{"compound": "rutile germanium(IV) oxide", "system": "V_Ge-F_O", "method": "HSE06", "remark": "F_O–v_Ge can rearrange into a lower defect; v_Ge can rearrange into a lower defect", "binding energy for Fermi level in the middle of the gap (energy released on pairing) [eV]": 2.54}
{"compound": "(001) GdCsSiS4 surface", "space_group": "P2_12_12_1, #19", "system": "Cs termination above S, from the bulk band edges", "method": "r2SCAN+rVV10", "EA [eV]": 1.0}
{"compound": "(100) ZnIr3Ca3 surface", "space_group": "Cmcm, #63", "system": "ZnIr3Ca3 termination above ZnIr3Ca3", "method": "r2SCAN", "average surface stress (fxx + fyy)/2 (positive in tension) [N/m]": 1.2}
{"compound": "BeCdGe2P4", "space_group": "I-4", "system": "Be vacancy", "method": "r2SCAN with HSE06 band edges", "remark": "further charges may be stable", "trap level Et − Ev (+1/0) [eV]": 0.17, "trap depth Ec − Et (+1/0) [eV]": 1.54, "trap level Et − Ev (0/-2) [eV]": 0.71, "trap depth Ec − Et (0/-2) [eV]": 1.01}